Simulation summary

Compound & Symmetry & System & Functional & Remark & Result \\
\hline
MgCl$_2$(10-14) slab & - & ligand transfer Cl* + HI → I* + HCl, which hands I to a top Mg atom (originally bonded to 5 Cl), 1.56 nm² supercell & r²SCAN+rVV10 & the saddle may be that of another motion & ΔE$_{ZPE}$ for the barrier measured from the adsorbed state 0.02 eV; ΔZPE‡ (separated reactants → TS) 0.04 eV \\
m-zirconium oxide & - & complex formed by C incorporated on the O sublattice and Sr incorporated on the Zr sublattice, charge state 0, at the O site coordinated by 3 Zr at 2.05–2.16 Å & DFT-r2SCAN & such values missed their lab check, which had only other elements & defect-induced change in the 3d binding energy of one zirconium atom 2.5 Å from the center of the defect (initial-state model, relative to the perfect crystal) -0.66 eV; defect-induced change in the 3d binding energy of one zirconium atom 2.6 Å from the center of the defect (initial-state model, relative to the perfect crystal) 0.24 eV; defect-induced change in the 3d binding energy of one zirconium atom 3.7 Å from the center of the defect (initial-state model, relative to the perfect crystal) 0.01 eV \\
a single Au adatom at a B step (with a triangular microfacet) of Ir(111) & - & - & RPBE & the same calculation in r2SCAN+rVV10 missed its lab check on metal adatoms & adatom adsorption energy at the lower step edge, referenced to the isolated atom (negative if bound) -2.843 eV \\
reaction of S(O)$_2$(OH)(OOH) with GeH(SiH$_3$)$_3$ in water to give H$_2$SO$_4$ and Ge(OH)(SiH$_3$)$_3$ & - & pure water as a continuum only, non-dissociated solutes at 1 mol/L & PBE0-D3(BJ)/SMD//B3LYP-D4 & checked against only a few measurements & ΔG$_{rxn}$ at 25 °C -357.9 kJ mol⁻¹ \\
SiO$_2$ layer on the (1-100) surface of GaN & - & Ga atom (bonded to 3 N at 1.85 to 1.89 Å; 4.6 Å from the defect's centre; 1.2 Å into the GaN from the interface) at an N vacancy with added 2 H (charge +3; 0.3 Å into the amorphous SiO2 from the interface) in a stack & DFT-HSE06 & one small model of the interface; atoms move off their sites; the passivant doesn't stay bonded at the defect; a lower structure may be missing & ground-state intrinsic atomic orbital (IAO) charge on the gallium atom 0.98 e \\
CoSi$_2$ (cobalt disilicide) & Fm-3m & F at an interstitial site, alternative low-energy F site with 2 Si neighbours, off-lattice Co relaxation, 1.07 Å from the closest ideal Co position & r²SCAN+rVV10 on rescaled r²SCAN geometries & not checked against measurements & site energy relative to the r2SCAN minimum, F surrounded by 2 Si with displaced host Co, ZPE-uncorrected 0.06 eV \\
amorphous In-Zn oxide (In:Zn = 1:1) & - & O atom (bonded to 1 In and 2 Zn; 3.98 Å from the defect) at an O vacancy (charge +2; the missing O was bonded to 1 In and 2 Zn; nearest metals Zn at 2.0 Å, In at 2.1 Å, Zn at 2.4 Å, Zn at 3.4 Å and Zn at 3.4 Å) & DFT-r2SCAN & such values missed their lab check; a learned potential made the glass; includes a lasting rearrangement of the glass & ¹⁷O NMR quadrupolar coupling parameter C_Q 5.36 MHz; electric-field-gradient (EFG) asymmetry η 0.77 \\
HfSiO4 & I41/amd & N on O's site next to N on O's site, charge +1, spin 1/2, about C1 symmetry, nucleus: N with 1 N at 1.37 Å, 1 Si at 1.78 Å and 1 Hf at 2.14 Å, part of the defect and with the most spin & DFT-HSE06 & a lower, rearranged state exists & p-orbital spin population in the atom's PAW sphere 0.400 electrons \\
Al$_7$BN$_8$ & Cm & Pt incorporated on the B sublattice, atomically ordered alloy & G0W0@r²SCAN + r²SCAN relaxation energies & spin-orbit coupling matters here, and is left out; less sure for a partly filled d or f shell; the host's gap may be too narrow; not converged with the cell's size; not checked against measurements & (−1/0) CTL above the VBM 2.62 eV; (−2/−1) CTL above the VBM 3.41 eV; (−3/−2) CTL above the VBM 4.23 eV \\
elemental silicon-I & - & complex formed by substitutional Se and F at an interstitial site, charge 0, spin 1/2, about Cs symmetry, nucleus: Si with 4 Si at 2.36 Å, 4.46 Å from the atom with the most spin, mean of 6 alike & DFT-HSE06 & probably depends on the cell's size; sensitive to the k-mesh; the isotropic part lacks core polarization & ²⁹Si A-tensor principal component of least magnitude -19.1 MHz; intermediate-magnitude principal value of the ²⁹Si hyperfine tensor -19.3 MHz; ²⁹Si A-tensor eigenvalue of greatest magnitude -19.6 MHz \\
wurtzite AlN & P63mc & Li on Al's site next to Ti on Al's site, charge -2, spin 1/2, about Cs symmetry, nucleus: Ti with 4 N at 1.86 to 2.16 Å, part of the defect and with the most spin & DD-PBE0 on HSE06 geometries & transition-metal guests' couplings missed their lab check; much of the isotropic part may be the PAW potential's error; the orbital term is left out, and may be large & ⁴⁷Ti isotropic hyperfine coupling constant 41.5 MHz \\
4H-SiC (P63mc) doped with manganese to 3.0×10²¹ cm⁻³ (6.25% of the silicon sites) & - & dopants: neutral and periodic, site: quasi-cubic, neighbors: 4 C, lattice: undoped r2SCAN, site symmetry: 3m, SOC: off & DFT-r2SCAN & not checked against measurements; another form is close in energy, and other methods may prefer it & theoretical centre of the lowest majority-spin Mn d defect level in the gap relative to the valence-band edge 1.32 eV; theoretical bottom of the lowest majority-spin Mn d level in the gap (above the valence band edge) 0.55 eV; theoretical top of the lowest majority-spin Mn d level in the gap above the valence band edge 2.14 eV; filling of the lowest spin-majority Mn d state in the bandgap 54 %; share on Mn of the lowest majority-spin Mn d level in the gap 54 % \\